DFT results

When the reaction PH3 → PH2* + H* (with the H going to the surface's O, opening one of the surface's Si-O bonds) on dried a-SiO<sub>2</sub> with strained, exposed Si sites and 1.4 free OH/nm² (in-plane cell area 1.45 nm², pressure of the gas 10 Pa) is calculated with transition-state theory on ωB97M-V//r2SCAN+rVV10 (remark: r2SCAN+rVV10 missed its lab check on sticking probabilities; one patch of a glass that a learned potential made; the slab has a lower form), the activation energy for reaction out of the adsorbed state from the Arrhenius equation at 250 °C is 1.09 eV, the common logarithm of the forward reaction rate coefficient (per second, from the adsorbed state) at 250 °C is 1.8, the base-10 logarithm of the reverse rate coefficient in s⁻¹ at 250 °C is -3.5 and the base-10 logarithm of the per-site forward rate in s⁻¹ at 250 °C, assuming no reverse reaction is -5.1.

When the etch step (*Si)2(*SiH)SiH + HF(g) + H2O(g) → (*Si)2SiHF + *SiH2 + H2O(g) (HF breaking the Si-Si dimer bond, with H2O as the proton's relay) on (2×1)-reconstructed Si(100) carrying one H on every dimer atom (periodic surface cell, 1.18 nm² in area) is calculated with ωB97M-V//r2SCAN+rVV10 (remark: not checked against measurements), the total binding energy of the two co-adsorbed molecules before reaction (negative if bound) is -0.67 eV, the energy of reaction between the separated reactants and the separated products is -1.29 eV, the energy of reaction from the isolated reactants to the adsorbed products, without desorption is -1.55 eV and the desorption energy of the volatile product is 0.26 eV.

We ran LAK on r2SCAN geometries on interstitial H (charge 0; as H on metal; nearest metals Zn at 1.7 Å, Ga at 2.4 Å, In at 2.7 Å, Zn at 2.8 Å and Ga at 2.9 Å) in a-InGaZnO<sub>4</sub> (remark: not checked against measurements; a learned potential made the glass; the structure isn't a minimum in HSE06; this form is never the stable one in HSE06) and found that its overall ESR hyperfine broadening from In, Ga and H nuclei (standard deviation σ) is 15.8 mT, its second-moment width √M<sub>2</sub> of the full In, Ga and H ESR hyperfine envelope omitting the nucleus with the largest share of M<sub>2</sub> is 6.5 mT and its spin participation number divided by the number of atoms in the cell (N ≈ 170) is 0.036.

We ran r2SCAN+rVV10 on a top Ga atom (originally bonded to 3 F and 2 O) carrying 3 CH3COO (the surface has 3 F fewer) on fluorinated β-Ga2O3(010), with 11.6 F per nm² (1.37 nm² cell) (remark: a state may be metastable; the surface is metastable, as it has a lower form) and found that its atoms-in-molecules (AIM) Bader charge of Ga is 2.11 e, its Q<sub>Bader</sub>(ligands, total) is -1.91 e, its outward displacement Δz of the gallium atom is 0.22 Å, its minimum Ga-surface bond length is 1.88 Å and its number of surface bonds retained by the Ga atom is 3.